DFT results

| Formula | System | Functional | Remark | Log10 of the equilibrium constant at 25 °C |
|---|---|---|---|---|
| the aqueous equilibrium [TaO(OH)3(H2O)2] + HCO3⁻ + H⁺ ⇌ [Ta(HCO3)(OH)4(H2O)] + H2O | ligand, in any protonation state: carbonate | r2SCAN-D4/SMD//B3LYP-D4 with no outer waters and a literature proton hydration energy | not checked against measurements, and ωB97M-V/SMD's mean absolute error on binding constants is 8.1 log units | 8.8 |